Calculated properties

1. Sb₂Se₃ [Pnma]: dielectric-dependent hybrid r2SCAN computed energy gap including spin-orbit interaction 1.35 eV; vs experiment: band gap = 1.2 eV (orthorhombic)